First-principles data

| Crystal | Space group | Functional | Calculated band gap [eV] | experiment |
|---|---|---|---|---|
| In2Sc4AlN7 | Imm2 | PBE | 1.06 | - |
| rock-salt PbS | Fm-3m | PBE | 0.20 | band gap = 0.41 eV (direct) |
| Ga<sub>2</sub>InSc<sub>2</sub>YN<sub>6</sub> | Cm | PBE | 1.36 | - |
| PdPtGeSi | Pmc2<sub>1</sub> | vdW-DF-cx | 0.00 | - |